Calculated properties

Within r2SCAN meta-GGA, the Sc-rich anti-phase boundary on the (2 1 0) plane with translation vector 1/2[1 -1 1] in ScAl (CsCl structure) (remark: without spin, though a magnetic state lies lower) is found to have an excess volume per area (against the perfect crystal with as many atoms) of 0.37 Å, a shortest Al-Al distance of 2.72 Å, a shortest Al-Sc distance of 2.87 Å and a shortest Sc-Sc distance of 3.16 Å.
the asymmetric 38.8° grain boundary (-8 -11 10)/(16 -5 -2) (Σ95) in L12 Al3Sc was studied in r2SCAN meta-GGA, where its excess volume per area equals 0.47 Å, its shortest Al-Al distance equals 2.55 Å, its shortest Al-Sc distance equals 2.68 Å and its shortest Sc-Sc distance equals 3.08 Å.